* gas-phase ligand-exchange reaction RuF5 + SiH(CH3)3 → RuHF4 + SiF(CH3)3: transition-state theory with Eckart tunneling on PW6B95-D3(BJ)//ωB97X-D3(BJ) (remark: not checked against measurements; in ωB97M-V at 300 °C it's limited by collisions, so only an upper bound; overstated, as the saddle lies below the reactants) log10 of the high-pressure-limit rate constant (cm³ molecule⁻¹ s⁻¹) at 100 °C -9.5, log10 of the high-pressure-limit rate constant (cm³ molecule⁻¹ s⁻¹) at 200 °C -9.5, log10 of the high-pressure-limit rate constant (cm³ molecule⁻¹ s⁻¹) at 300 °C -9.4, log10 of the high-pressure-limit rate constant (cm³ molecule⁻¹ s⁻¹) at 400 °C -9.4
* bare Ti(0001), surface Ti atom (bonded to 9 Ti, and to 2 C and 2 O of the adsorbate; 0.3 Å above the adsorbate-free surface's top heavy atom) beside reacted Mo(CO)6 (split into C4MoO4 (on Ti), C (on Ti), O (on Ti) and CO (on Ti)), coverage 0.84 per nm²: r2SCAN ΔSCF on r2SCAN+rVV10 geometries (remark: its lab check passed, but had no case like this; other products may be lower) Ti 2p3/2 binding energy (referenced to the Fermi level, calibrated to one measured line) 454.06 eV, Ti 2p3/2 BE shift from the substrate signal 0.34 eV, initial-state contribution to the substrate-referenced titanium 2p3/2 binding-energy shift 0.25 eV, relaxation contribution to the Ti 2p3/2 chemical shift with respect to the substrate peak 0.09 eV
* CoSi<sub>2</sub> [Fm-3m], random distribution of Ar on the Co sublattice, 5.8 per 100 lattice sites, or 17% of the Co sites: PBEsol (remark: the lattice partly rebuilt itself on relaxing; a cell changed shape, which a film might not allow) closest Ar···Ar contact 2.69 angstrom, d<sub>min</sub>(Ar–Co) 2.47 angstrom, d<sub>min</sub>(Ar–Si) 2.36 angstrom, closest Co···Co contact 2.66 angstrom, d<sub>min</sub>(Co–Si) 2.11 angstrom, closest Si···Si contact 2.26 angstrom
* reaction Mo(N(CH3)2)* → Mo* + N(CH3)2* on Mo/Si-terminated tetragonal MoSi2(110): harmonic transition-state theory on r2SCAN+rVV10//rev-vdW-DF2 (remark: the same calculation in rev-vdW-DF2 missed its lab check on barriers) decadic logarithm of the forward rate coefficient in s⁻¹ at 200 °C 0.9, decadic logarithm of the forward rate coefficient in s⁻¹ at 300 °C 2.8, decadic logarithm of the forward rate coefficient in s⁻¹ at 400 °C 4.2, base-10 logarithm of the per-site reverse rate constant in s⁻¹ at 300 °C and unit coverages 9.4
* gaseous InMe(OMe)2, name: dimethoxo(methyl)indium: G0W0@ωB97X-D3(BJ)//ωB97X-D3(BJ) (remark: not checked against measurements) electron binding energy of occupied level 14, numbered downward from the highest with degenerate levels taken together 29.7 eV
* TiSi [Pnma], Ru substituting for Ti: optB86b-vdW on r2SCAN geometries (remark: not checked against measurements) Ru impurity formation energy, referenced to bulk Ru and bulk Ti 1.55 eV
* polar orthorhombic (Pca21) Hf0.75Zr0.25O2 with Ga on 12.5% of the cation sites and compensating vacancies on 3.12% of the O sites, stress-free, one quasi-random Hf21Zr7Ga4O62 cell, uniform polarization reversal with oxygen crossing the cation planes, through Pbcm: r2SCAN (remark: the same calculation in r2SCAN+rVV10 missed its lab check; includes an atom's hop to another site; real films switch at far lower fields) intrinsic coercive field from the maximum slope of the switching path, forward 18.7 MV/cm, ideal coercive field from the steepest point of the switching energy profile, backward 14.8 MV/cm
* adsorbed SiH<sub>3</sub>CH<sub>3</sub> splitting into adsorbed CH<sub>3</sub> and SiH<sub>3</sub> on Co/Si-terminated CoSi(100) predosed with 0.6 iPr-dad per nm², 1.56 nm² cell, iPr-dad: 1,4-diisopropyl-1,4-diazabutadiene: harmonic transition-state theory on rev-vdW-DF2 (remark: this method missed its lab check on clean surfaces' barriers; the barrier may be too high, as the path starts above the reactants' lowest state) base-10 logarithm of the per-site reverse rate constant in s⁻¹ at 300 °C and unit coverages 0.5, log10 of the reactive sticking probability at 300 °C, assuming no blocking by the layer -3.8
* initially bare GaAs(110) surface at HCl coverage of 0.7 nm⁻², 1.35 nm² cell: HSE06//r2SCAN+rVV10 (remark: r2SCAN+rVV10 missed its lab check on level shifts) energy of the highest occupied electronic state in the slab's upper half, with the vacuum level at zero -5.58 eV, LUMO level of the upper half of the slab relative to vacuum -4.10 eV
* amorphous In-Ga-Zn-O (In:Ga:Zn = 1:3:6), O atom (bonded to 1 Ga and 2 Zn at 1.83 to 1.96 Å), defect-free, quenched sample 5: HSE06 on r2SCAN geometries (remark: such values missed their lab check; a learned potential made the glass) nuclear quadrupole coupling constant C_Q of ¹⁷O -4.22 MHz
* sublimation Zn3(C5H12N3)3(Et)3(s) → Zn3(C5H12N3)3(Et)3(g) (C5H12N3 has SMILES CN(C)C(=[N-])N(C)C), molecular crystal, space group P-1, 2 formula units per primitive cell: r2SCAN-D4//rev-vdW-DF2 (remark: the same calculation in rev-vdW-DF2 missed its lab check on differences between like compounds) sublimation energy excluding zero-point and thermal contributions 156.2 kJ mol⁻¹, enthalpy of sublimation at 298 K, estimated as the static sublimation energy minus 2RT 151.3 kJ mol⁻¹, D4 London dispersion contribution to the sublimation energy (no vibrations) 106.5 kJ mol⁻¹
* α-quartz SiO<sub>2</sub>, defect pair of the F interstitial and Sn substituting for Si, in its lowest form at each charge: DD-r2SCAN (remark: not checked against measurements) V<sub>rel</sub> (q = -1, E<sub>F</sub> = VBM) 38.2 Å3, relaxation volume at charge -1, Fermi level at the bottom of the conduction band 17.6 Å3, biaxial strain coefficient of the formation energy ((001) plane, tensile strain positive) in charge state -1, Fermi energy at the valence-band maximum -209 meV/%, strain sensitivity of the defect formation energy under [100] uniaxial tensile stress, signed minimum over orientations (q = -1, Fermi level at VBM) -128 meV/%, max ∂E<sub>form</sub>/∂ε for [100] uniaxial stress, tension positive, maximum taken over orientations, charge state q = -1, ε<sub>F</sub> = VBM -70 meV/%
* clean MgO(100), reaction Si2Cl6 → SiCl3* + SiCl3* (dissociative adsorption; SiCl3 = trichlorosilyl), 1.41 nm² cell: r2SCAN+rVV10 interatomic distance of the newly created Si-O bond in the reaction product 1.62 angstrom, interatomic distance of the newly created Si-Mg bond in the reaction product 2.82 angstrom
* free-standing puckered SnSe ML with Si at one Sn site: r2SCAN+rVV10 (remark: not checked against measurements) formation energy when neutral (from diamond-structure Si and α-Sn) 1.06 eV
* Ge<sub>4</sub>SeS<sub>3</sub> [P-1], Nb substituting for Ge, an ordered alloy, on the 2i site with 3 S neighbours at a mean 2.44 Å: r2SCAN+rVV10 (remark: the spin is unsure) number of unpaired spins in charge state +2 1, number of unpaired spins in charge state +1 2, number of unpaired spins in charge state 0 3, number of unpaired spins in charge state -1 2, number of unpaired spins in charge state -2 1, local magnetic moment on the Nb atom in charge state +2, within its PAW sphere 0.79 μB
* In-Ga-O in the amorphous phase (In:Ga at. ratio 1:1), O atom (bonded to 1 In and 2 Ga; 2.69 Å from the defect) at an O vacancy with one H 3.2 Å away (charge -1; as H on metal; the missing O was bonded to 3 In and 1 Ga; the metals nearest to the vacant site are Ga at 1.7 Å, In at 1.8 Å, In at 2.5 Å, Ga at 3.6 Å and Ga at 3.7 Å): HSE06 on r2SCAN geometries (remark: such values missed their lab check; a learned potential made the glass; metals trap two of the electrons, and in HSE06 such forms are almost never as stable as charge +1) nuclear quadrupole coupling constant C_Q of ¹⁷O 4.13 MHz
* In-Ga-O in the amorphous phase (In:Ga at. ratio 1:2), O atom (bonded to 1 In and 2 Ga at 1.83 to 2.20 Å), defect-free, quenched sample 4: r2SCAN (remark: such values missed their lab check; a learned potential made the glass) nuclear quadrupole coupling constant C_Q of ¹⁷O 4.33 MHz, asymmetry parameter η of the electric field gradient tensor 0.79
* a single Sn adatom on Rh(111): PBEsol (remark: the same calculation in r2SCAN+rVV10 missed its lab check on metal adatoms) adsorption energy relative to the free atom (negative = bound) -5.014 eV
* GaN, Ca substituting for Ga, charge 0, spin 1/2, about Cs symmetry, nucleus: Ga with 4 N at 1.93 to 1.96 Å, 1.96 Å from the atom with the most spin, mean of 2 alike: PBEsol on HSE06 geometries ⁶⁹Ga quadrupole coupling constant 13.4 MHz, integrated spin magnetization in the atom's Voronoi volume -0.002 electrons
* amorphous In-Zn oxide (In:Zn = 1:1), In atom (bonded to 5 O; to 6 O without the defect; 2.31 Å from the defect) at an O vacancy with one H 4.6 Å away (charge -1; as H on metal; the missing O was bonded to 3 In and 1 Zn; the metals nearest to the vacant site are In at 1.7 Å, In at 2.3 Å, In at 2.5 Å, In at 2.5 Å and Zn at 3.5 Å): r2SCAN (remark: not checked against measurements; a learned potential made the glass; it may ionize in a larger cell; metals trap two of the electrons, and in HSE06 such forms are almost never as stable as charge +1; without the cell's charged background, about 0.2 eV higher per unit of positive charge; with the core hole its sign may differ) initial-state In 1s binding energy relative to the average for indium in the defect-free film 0.38 eV, initial-state contribution to the In 1s binding energy shift, referenced to the same atom with no defect present 0.52 eV
* an As vacancy near the interface of HfO2 on Ga-terminated GaAs(001), 7.6 Å into the GaAs from interface 1, the upper cation-terminated (001) face of GaAs against HfO2, at a site bonded to 4 Ga: HSE06 (remark: one site in one model) M<sub>tot</sub> (spin) for charge state +2 1 μB, minimum Ga–Ga distance across the vacancy (q = +2) 4.29 angstrom, max. Hirshfeld spin per atom (Ga, q = +2) 0.20 μB
* Ir [Fm-3m], (7 7 -1) surface plane, unreconstructed, vicinal to (110): LDA on rescaled PBEsol geometries (remark: not checked against measurements) work function 5.3 eV
* TaSi<sub>2</sub> [P6<sub>2</sub>22], C40 structure, in tension along [0001], other stresses relaxed: RPBE tensile Cauchy stress σ at a strain of 1% 3.83 GPa, tensile Cauchy stress σ at a strain of 2.5% 8.95 GPa, tensile Cauchy stress σ at a strain of 5% 15.8 GPa, tensile Cauchy stress σ at a strain of 7.5% 20.9 GPa, tensile Cauchy stress σ at a strain of 10% 25.5 GPa, tensile Cauchy stress σ at a strain of 12.5% 29.2 GPa
* monoclinic HfO<sub>2</sub>(001) film on an amorphous SiO<sub>2</sub> substrate, Hf atom (bonded to 5 O at 1.95 to 2.12 Å; 2.1 Å from the defect's centre; 1.7 Å into the monoclinic HfO2 from the interface) at an O vacancy (charge +2; 3.5 Å into the monoclinic HfO2 from the interface) in a stack: r2SCAN ΔSCF on HSE06 geometries (remark: atoms' shifts narrowly missed their lab check; one small model of the interface; atoms move off their sites; the defect has rebonded away from its first site; the frozen core made Hf's shifts 21% too large in test molecules) Hf 4f binding energy shift with respect to the average peak position within the monoclinic HfO<sub>2</sub> without the defect 1.09 eV
* otherwise H-terminated Si(110), band of the Ge-Si stretch of SiH3 bonded to Ge (one mode per cell) at the reacting site after the step SiH4(g) → SiH3* + H* (at two bonded surface atoms (bare Ge and bare Ge)), 1.3 nm² cell: r2SCAN+rVV10 (remark: the product may have lower forms) harmonic wavenumber 341 cm-1, ω<sub>harm</sub> (D in place of H) 329 cm-1
* NiSi [Pnma], freestanding 3-nm-thick (010)-oriented thin film, 18 atomic layers, with 3.5 N atoms/nm² adsorbed in an ordered layer on the top face: r2SCAN (remark: this method missed its lab check on elements' work functions) WF (avg. of top and bottom faces) 4.73 eV
* amorphous In-Zn oxide (In:Zn = 2:1), O atom (bonded to 1 In and 2 Zn; 1.99 Å from the defect) at interstitial H (charge +1; as a hydroxyl; nearest metals Zn at 2.4 Å, Zn at 2.6 Å, In at 2.7 Å, In at 2.9 Å and In at 2.9 Å): LAK on r2SCAN geometries (remark: such values missed their lab check; a learned potential made the glass) nuclear quadrupole coupling constant C_Q of ¹⁷O -4.55 MHz
* gaseous MoCp2H, name: bis(cyclopentadienyl)hydridomolybdenum: binary-encounter-Bethe (BEB) theory on G0W0 levels//ωB97X-D3(BJ) (remark: not checked against measurements) electron-impact total ionization cross section (TICS) at 50 eV 31.3 Å², electron-impact total ionization cross section (TICS) at 70 eV 32.4 Å², electron-impact total ionization cross section (TICS) at 100 eV 31.0 Å², electron-impact total ionization cross section (TICS) at 200 eV 24.1 Å², electron-impact total ionization cross section (TICS) at 500 eV 14.0 Å², electron-impact total ionization cross section (TICS) at 1000 eV 8.43 Å²
* the aqueous cleavage of the Si-N bond of SiF3-NHSiH3 (a cluster model of silicon nitride) by HF2⁻, 1 further explicit water, etchant at 1 mol/L, associative path: ωB97M-V/C-PCM//B3LYP-D4 (remark: this method missed its lab check; the change with temperature is unreliable; with so few waters the barrier may be far off; ωB97M-V's Si-N barriers are far below those from measured etch rates) decadic logarithm of the Eyring–Polanyi rate per bond in s⁻¹ at 80 °C with etchant at 1 mol dm⁻³ 7.3
* HfO<sub>2</sub>(001) (monoclinic, hydroxylated, bridging OH at 7.6 nm⁻²), surface Hf atom (bonded to 5 O, and to F of the adsorbate; 1.2 Å below the adsorbate-free surface's top heavy atom) beside reacted MoF6 (split into F5MoO (with O from the slab, on Hf) and F (on Hf)), coverage 0.95 per nm²: HSE06 ΔSCF on r2SCAN+rVV10 geometries (remark: its lab check passed, but had no case like this; its calibration, in a metal, may not carry over; other products may be lower; less sure for a transition metal in a compound) E<sub>B</sub>(Hf 4f7/2) (adsorbate-free surface E<sub>vac</sub> = 0, calibrated to one experimental line) 22.07 eV
* OH-terminated amorphous InGaZnO<sub>4</sub> (6.9 OH nm⁻²), band of the rock of SiH3 bonded to O (2 modes per cell) at the reacting site before the step O-H* + O-SiH3* → (O)2SiH2* + H2 (earlier: SiH3(NiPr2) binds at O-H and loses NiPr2 as HNiPr2), 1.2 nm² cell: r2SCAN+rVV10 (remark: one small patch, and a learned potential made the glass) relative contribution of the named vibration to the band 74 %
* rutile SnO2 [P42/mnm], In on Sn's site next to In on Sn's site, charge 0, spin 1, about Cs symmetry, nucleus: Sn with 6 O at 2.01 to 2.13 Å, 2.13 Å from the atom with the most spin: r2SCAN on HSE06 geometries (remark: the isotropic part lacks core polarization) isotropic ¹¹⁹Sn hyperfine coupling constant A<sub>iso</sub> 79.9 MHz, axial component b of the tin-119 hyperfine tensor (A∥ = A<sub>iso</sub> + 2b) 3.15 MHz